compound, symmetry, theory, result
zinc-blende gallium phosphide, -, ensemble Monte Carlo (on r²SCAN's valleys corrected by HSE06), electron drift velocity at 100 kV/cm 0.90 10⁷ cm/s
SnCs2P2, Ibam, HSE06, computed lowest direct bandgap 2.42 eV